First-principles data

| crystal | space group | functional | C44 [GPa] | C55 [GPa] | C66 [GPa] |
|---|---|---|---|---|---|
| orthorhombic Pt2Ir2La3Si4 | No. 71 | r²SCAN | 63.7 | 59.9 | 76.7 |